DFT results

With r²SCAN's bands fitted to HSE06's (with spin-orbit coupling), we obtain for Cu1 O3 Ta1 in C2/m (temperature: 300, bands: hse06, carriers: electrons, doping: 19) a band gap of the bands used, in HSE06 with spin-orbit coupling of 2.91 eV.
With r²SCAN's bands fitted to HSE06's (with spin-orbit coupling), we obtain for In2 P4 Sn1 Zn1 in I-42m a band gap of the bands used, in HSE06 with spin-orbit coupling of 1.49 eV.
With r²SCAN's bands fitted to HSE06's (with spin-orbit coupling), we obtain for Ag1 Al1 Mg2 S4 in I-42m a band gap of the bands used, in HSE06 with spin-orbit coupling of 3.54 eV.
With r²SCAN's bands fitted to HSE06's (with spin-orbit coupling), we obtain for calcium indate in Fd-3m a band gap of the bands used, in HSE06 with spin-orbit coupling of 3.56 eV.
Calculations on Cs1 I2 In1 in R-3m (temperature: 600, bands: hse06, carriers: electrons, doping: 19) with r²SCAN's bands fitted to HSE06's (with spin-orbit coupling) yield a band gap of the bands used, in HSE06 with spin-orbit coupling of 3.03 eV.
Calculations on BeSiAsP in Cc with r²SCAN's bands fitted to HSE06's (with spin-orbit coupling) yield a band gap of the bands used, in HSE06 with spin-orbit coupling of 1.64 eV.
With r²SCAN's bands fitted to HSE06's (with spin-orbit coupling), we obtain for As2 Ba3 P1 in P-62m a band gap of the bands used, in HSE06 with spin-orbit coupling of 0.91 eV.
Calculations on As3 Mo2 O12 Sb1 in Pm with r²SCAN's bands fitted to HSE06's (with spin-orbit coupling) yield a band gap of the bands used, in HSE06 with spin-orbit coupling of 3.05 eV.
With r²SCAN's bands fitted to HSE06's (with spin-orbit coupling), we obtain for antimony(III) telluride in Pnma a band gap of the bands used, in HSE06 with spin-orbit coupling of 0.53 eV.
Calculations on silver indium sulfide in Pna21 with r²SCAN's bands fitted to HSE06's (with spin-orbit coupling) yield a band gap of the bands used, in HSE06 with spin-orbit coupling of 1.61 eV.
With r²SCAN's bands fitted to HSE06's (with spin-orbit coupling), we obtain for Bi4 S3 Te3 in R3m a band gap of the bands used, in HSE06 with spin-orbit coupling of 0.10 eV.
Calculations on B1 O3 Sb1 Sr3 in P63/mmc with r²SCAN's bands fitted to HSE06's (with spin-orbit coupling) yield a band gap of the bands used, in HSE06 with spin-orbit coupling of 2.78 eV.